| compound | space group | system | theory | remark | result |
|---|---|---|---|---|---|
| InAl4P4As | R3m | -2% uniaxial strain along [1-100] | DFT-r2SCAN | - | calculated smallest direct gap 2.413 eV |
| Zr-Ir-Cu-Al compound Zr<sub>3</sub>Ir<sub>2</sub>CuAl<sub>3</sub> | No. 189 | - | PET-MAD-S 1.6 (machine-learned potential) | - | lowest optical phonon at the zone centre (negative if imaginary) 120.4 cm⁻¹ |
| Mg-Zn-Cd compound Mg<sub>3</sub>ZnCd | No. 44 | - | DFT-HSE06 | - | calculated band gap 0.00 eV |
| Hf<sub>2</sub>ZrCN<sub>2</sub> | No. 156 | -1.5% [11-20] uniaxial strain | HSE12s | - | calculated band gap 0.00 eV |
| CaLu2O4 | Fd-3m | - | DFT-HSE06 | - | calculated smallest direct gap 5.545 eV |
| CaSc2Rh3 | P4/mmm | - | DFT-HSE06 | - | elastic constant C33 191.6 GPa; elastic constant C44 45.62 GPa; Poisson's ratio (Hill average) 0.291; longitudinal speed of sound in a polycrystal 5.172 km/s; transverse speed of sound in a polycrystal 2.807 km/s; elastic Debye temperature 358.8 K |
| Ir-In-Al compound Ir<sub>3</sub>InAl<sub>2</sub> | No. 123 | - | DFT-r2SCAN | - | volume 14.6 Å³ per atom |
| Ta4AlC2As | P-6m2 | - | DFT-HSE06 | - | calculated band gap 0.00 eV |
| Au2SiBi2 | P21/m | - | PET-OMAD-S (machine-learned potential) | - | shear modulus (Hill average) 7.76 GPa; Young's modulus (Hill average) 22.20 GPa; highest zone-centre vibration of the computed cell 333.5 cm⁻¹; Poisson's ratio (Hill average) 0.431; longitudinal speed of sound in a polycrystal 2.355 km/s; transverse speed of sound in a polycrystal 0.818 km/s |
| TaTiSn<sub>2</sub>C<sub>4</sub> (tantalum titanium tin carbide) | No. 156 | - | DFT-HSE06 | - | calculated band gap 0.00 eV |
| Ti2W3N5 | P-6m2 | - | DFT (LDA) | doubtful: it includes the strain energy of another functional's geometry | energy of formation -1.50 eV per atom |
| Mn-W-V compound Mn<sub>3</sub>WV<sub>8</sub> | No. 115 | - | DFT-PBEsol | - | energy of mixing from WV2 and MnV2 in the Fd-3m structure 29.66 meV/atom; Poisson's ratio (Hill average) 0.327; longitudinal speed of sound in a polycrystal 5.956 km/s; transverse speed of sound in a polycrystal 3.021 km/s; elastic Debye temperature 428.4 K |